With DFT (r2SCAN), we obtain for a neutral N interstitial in Zr3Rh2AuAl3 [P-62m] (27-atom cell) a largest displacement of a host atom of 0.370 Å. Calculations on orthorhombic NbVO4 [Pmc2_1] with DFT (LDA) yield an average DOS within approximately ±0.4 eV of the Fermi level of 0.555 states/eV per atom, a spin polarisation near the Fermi level of 84.67 % and a largest atomic spin magnetic moment of 1.685 μB. With DFT-PBEsol, we obtain for rhombohedral Hf5ZrS3 [R3] a bulk elastic modulus of 142 GPa. With vdW-DF2, we obtain for a neutral Hf-on-Co antisite in Hf5Co2Sb [Fmmm] (32-atom cell) an average DOS within approximately ±0.4 eV of the Fermi level of 1.020 states/eV per atom. Calculations on rhombohedral Sc2SiS [R-3m] with hybrid DFT (HSE06) yield a calculated Eg of 0.00 eV. With DFT (r2SCAN), we obtain for orthorhombic Sc7Ge2Te2 [Imm2] an average DOS within approximately ±0.4 eV of the Fermi level of 0.884 states/eV per atom. Calculations on the (110) surface of MgVRu2 [P4/mmm] (8.4 Å film) with r2SCAN+rVV10 yield a calculated Eg of 0.00 eV. With DFT-PBEsol, we obtain for a Li-on-Zn substitution (LiZn) in monoclinic Sr2ZnIn2 [C2/m] (1/6 substitution) an energy of substitution of 0.20 eV. Calculations on a neutral missing O atom (VO) (site 7 of 8) in monoclinic HfTi2GeO8 [Pm] (pure-element reservoirs, 24-atom supercell) with r2SCAN+rVV10 (remark: doubtful: it includes the strain energy of another functional's geometry) yield a defect formation enthalpy ΔHf of 6.21 eV. With DFT-PBEsol, we obtain for a neutral Be-on-Cu antisite in BeCu2Cl4 [I-42m] (35-atom cell, from the pure elements) a defect formation enthalpy ΔHf of 0.97 eV. Calculations on a (10-10) slab of rhombohedral PtNi3 [R-3m] (film thickness 6.0 Å) with HISS yield an electron work function of 4.52 eV. With r2SCAN+rVV10, we obtain for a Se-on-O substitution (SeO) (3-fold site) in rhombohedral Na2MnTeO6 [R3] (1/24 substitution) (remark: doubtful: it includes the strain energy of another functional's geometry) an energy of substitution of 3.59 eV. Calculations on monoclinic Ge3S2I2 [C2/m] with rVV10 yield a V/N of 28.7 Å^3/atom. Calculations on BaLaTe2 [P63/mmc] with DFT (r2SCAN) yield an average DOS within approximately ±0.4 eV of the Fermi level of 0.522 states/eV per atom. Calculations on a H-on-O substitution (HO) (5-fold site) in tetragonal Sr3SiO5 [P4/ncc] (1/20 substitution) with hybrid DFT (HSE06) yield an a-axis lattice constant of 7.060 Å, a lattice parameter c of 10.84 Å, a mean dopant–neighbour distance over the 5 closest atoms of 2.543 Å and a volume change per atom of 1.615 %. Calculations on a Zn-on-Si substitution (ZnSi) in thortveitite (Sc2Si2O7) (1/8 substitution) with hybrid DFT (HSE06) yield a calculated widest gap in the density of states around EF of 4.044 eV, a calculated occupied-unoccupied gap of 1.953 eV, a total magnetic moment per cell of 2 μB and a largest atomic spin magnetic moment of 0.829 μB.